First-principles data

YTi2Rh4Al (space group R-3m); r²SCAN; bare intraband plasma frequency ħω_p: 3.68 eV; smallest eigenvalue of the unscreened plasma frequency tensor: 3.07 eV; first (lowest) plasmon energy: 14.25 eV; αs (opaque sample): 45 %; visible transmittance T_vis at a film thickness of 10 nm: 24 %; width of the hyperbolic frequency range: 0.00 eV
Y4Ru2CuZn (space group R-3m, No. 166); r²SCAN; bare intraband plasma frequency ħω_p: 4.85 eV; first (lowest) plasmon energy: 12.50 eV; plasmonic figure of merit −ε′/ε″ at 633 nm: 0.11; αs (opaque sample): 42 %; visible transmittance T_vis at a film thickness of 10 nm: 31 %; width of the hyperbolic frequency range: 0.00 eV
LaCuAuGa2 (space group Imm2, No. 44); r²SCAN; bare intraband plasma frequency ħω_p: 4.98 eV; smallest eigenvalue of the unscreened plasma frequency tensor: 4.65 eV; first (lowest) plasmon energy: 12.72 eV; plasmonic figure of merit −ε′/ε″ at 633 nm: 0.51; αs (opaque sample): 36 %; visible transmittance T_vis at a film thickness of 10 nm: 29 %
V2AuSn (space group I4/mmm); r²SCAN; bare intraband plasma frequency ħω_p: 3.59 eV; smallest eigenvalue of the unscreened plasma frequency tensor: 3.54 eV; first (lowest) plasmon energy: 14.43 eV; αs (opaque sample): 50 %; visible transmittance T_vis at a film thickness of 10 nm: 20 %; width of the hyperbolic frequency range: 0.00 eV
Ba3Ag4Ga4 (space group Immm); r²SCAN; bare intraband plasma frequency ħω_p: 3.66 eV; smallest eigenvalue of the unscreened plasma frequency tensor: 2.72 eV; first (lowest) plasmon energy: 9.66 eV; plasmonic figure of merit −ε′/ε″ at 633 nm: 1.2; αs (opaque sample): 31 %; visible transmittance T_vis at a film thickness of 10 nm: 43 %
Ag2ScSn3Se6 (space group C2/m); r²SCAN; bare intraband plasma frequency ħω_p: 2.35 eV; smallest eigenvalue of the unscreened plasma frequency tensor: 2.11 eV; first (lowest) plasmon energy: 15.80 eV; αs (opaque sample): 61 %; visible transmittance T_vis at a film thickness of 10 nm: 30 %; width of the hyperbolic frequency range: 0.00 eV
Pd4GeSi3 (space group Pm, No. 6); r²SCAN; bare intraband plasma frequency ħω_p: 5.28 eV; smallest eigenvalue of the unscreened plasma frequency tensor: 4.80 eV; first (lowest) plasmon energy: 18.77 eV; αs (opaque sample): 44 %; visible transmittance T_vis at a film thickness of 10 nm: 24 %; width of the hyperbolic frequency range: 0.00 eV
Y5ScAl6 (space group Immm); r²SCAN; bare intraband plasma frequency ħω_p: 3.38 eV; smallest eigenvalue of the unscreened plasma frequency tensor: 3.29 eV; first (lowest) plasmon energy: 13.76 eV; plasmonic figure of merit −ε′/ε″ at 633 nm: 0.02; αs (opaque sample): 42 %; visible transmittance T_vis at a film thickness of 10 nm: 16 %
YVFe4 (space group F-43m, No. 216); r²SCAN; bare intraband plasma frequency ħω_p: 3.51 eV; first (lowest) plasmon energy: 8.88 eV; plasmonic figure of merit −ε′/ε″ at 633 nm: 0.30; αs (opaque sample): 38 %; visible transmittance T_vis at a film thickness of 10 nm: 21 %; average interband ε₂ between 800 and 2500 nm: 41
Hf4AuSb (space group C2/m); r²SCAN; bare intraband plasma frequency ħω_p: 3.64 eV; smallest eigenvalue of the unscreened plasma frequency tensor: 2.71 eV; first (lowest) plasmon energy: 16.52 eV; αs (opaque sample): 47 %; visible transmittance T_vis at a film thickness of 10 nm: 22 %; width of the hyperbolic frequency range: 0.00 eV
Ho2InGe2 (space group P4/mbm, No. 127); r²SCAN; bare intraband plasma frequency ħω_p: 3.70 eV; smallest eigenvalue of the unscreened plasma frequency tensor: 3.57 eV; first (lowest) plasmon energy: 14.54 eV; plasmonic figure of merit −ε′/ε″ at 633 nm: 0.05; αs (opaque sample): 44 %; visible transmittance T_vis at a film thickness of 10 nm: 22 %
Nb4CoNi (space group I422, No. 97); r²SCAN; bare intraband plasma frequency ħω_p: 3.50 eV; first (lowest) plasmon energy: 10.03 eV; plasmonic figure of merit −ε′/ε″ at 633 nm: 0.21; αs (opaque sample): 35 %; visible transmittance T_vis at a film thickness of 10 nm: 16 %; width of the hyperbolic frequency range: 0.00 eV